Simulation summary

SiGe in Cm by GFN1-xTB (tight binding) -> lowest optical phonon at the zone centre (negative if imaginary) 51.73 cm⁻¹
ordered Al₁.₅Ga₀.₅O₃ in R3, no. 146 by SevenNet-l3i5 (machine-learned potential) -> volume 9.1 Å³/atom